r²SCAN run on Heusler YPd₂In finished: magnetic moment per atom = 0.00 Bohr magnetons per atom
r2SCAN+rVV10 run on strontium aluminate (No. 5) finished: magnetic moment per atom = 0.00 Bohr magnetons per atom
HSE06 run on Cu₂ZnSiSe₂S₂ (No. 5) finished: magnetic moment per atom = 0.00 Bohr magnetons per atom
r²SCAN run on KPtGe₂ (No. 63) finished: magnetic moment per atom = 0.00 Bohr magnetons per atom
r²SCAN run on Mn5Fe5Si6 (Amm2) finished: magnetic moment per atom = 1.52 Bohr magnetons per atom
PBEsol run on Si2Se (Cmcm) finished: magnetic moment per atom = 0.00 Bohr magnetons per atom
r²SCAN run on cubic indium arsenide (No. 216) finished: magnetic moment per atom = 0.00 Bohr magnetons per atom
HSE06+D3 run on Sr₃Bi₂Se₆ (No. 63) finished: magnetic moment per atom = 0.00 Bohr magnetons per atom
r²SCAN run on Hf2TiN (Immm) finished: magnetic moment per atom = 0.00 Bohr magnetons per atom
r²SCAN run on Gd₃YO₆ (No. 206) finished: magnetic moment per atom = 0.00 Bohr magnetons per atom
r2SCAN+U run on Mn2Ge3O8 (C2/m) finished: magnetic moment per atom = 0.00 Bohr magnetons per atom
r2SCAN+rVV10 run on Pr₂Cu₂Sn₃ (No. 63) (remark: 4f moments left out) finished: magnetic moment per atom = 0.00 Bohr magnetons per atom
r²SCAN run on NaZnAs (No. 129) finished: magnetic moment per atom = 0.00 Bohr magnetons per atom
r²SCAN run on Ta₂W₃ (No. 139) finished: magnetic moment per atom = 0.00 Bohr magnetons per atom
HSEsol run on TlLaP₂S₆ (No. 14) finished: magnetic moment per atom = 0.00 Bohr magnetons per atom
r²SCAN run on MgMnAlO₄ (No. 74) finished: magnetic moment per atom = 0.00 Bohr magnetons per atom
r²SCAN run on Pd₂Pt₅Zn (No. 139) finished: magnetic moment per atom = 0.00 Bohr magnetons per atom
r²SCAN run on MnCu₈ (No. 139) finished: magnetic moment per atom = 0.00 Bohr magnetons per atom
r²SCAN run on MgZr₃₁Ga₁₆ (No. 42) finished: magnetic moment per atom = 0.00 Bohr magnetons per atom
r2SCAN+U run on RbFeMo2O8 (P-3m1) (remark: the magnetic order is undecided) finished: magnetic moment per atom = 0.00 Bohr magnetons per atom
r²SCAN run on Rb₅NdO₄ (No. 61) (remark: 4f moments left out) finished: magnetic moment per atom = 0.00 Bohr magnetons per atom
r²SCAN run on MgZrO3 (P21/c) finished: magnetic moment per atom = 0.00 Bohr magnetons per atom
r²SCAN run on calcium manganite (No. 62) finished: magnetic moment per atom = 0.00 Bohr magnetons per atom
r²SCAN run on V₂Pd₃ (No. 139) finished: magnetic moment per atom = 0.00 Bohr magnetons per atom